Formula; Method; Energy spacing of the two uppermost valence bands [eV]
olivine-type magnesium thioaluminate; r2SCAN meta-GGA; 0.00